formula & symmetry & case & functional & remark & calculated band gap [eV] \\
\hline
RbTl3La2In2O8 & C2/m & - & HSE06 & - & 1.8 \\
AuPd2Y2(100) & P4/mbm, tetragonal & 14.8 Å film & LDA & - & 0.0 \\
Sn6MgBa2(11-20) & P-3m1, trigonal & 10.4 Å film & vdW-DF & - & 0.0 \\
BaAgSF & P4/nmm & (100) surface, 16.8 Å film & HSE06 & - & 2.4 \\
AlGaInSb3(110) & Amm2, orthorhombic & 8.2 Å film & HSE06 & - & 0.0 \\
AgIr2Mg3 & P4/mmm, tetragonal & - & HSE06 & - & 0.0 \\
δ-Al3Pd2(11-20) & - & 4.2 Å film & HSE06 & - & 0.0 \\
In2Te & Cmcm, orthorhombic & - & HSE12s & - & 0.0 \\
AlAu6La2(11-20) & P-3m1, trigonal & 6.3 Å film & HSE12 & - & 0.0 \\
Ti3Fe2Ru4Si3 & Imm2 & - & WC & doubtful: the gap is so narrow that the bands may be crossed or inverted & 0.1 \\
Rh8RuOs & P2/m, monoclinic & - & HSE06 & - & 0.0 \\
Ga4CuAg(101) & P4/mmm, tetragonal & 6.8 Å film & r2SCAN+rVV10 & - & 0.0 \\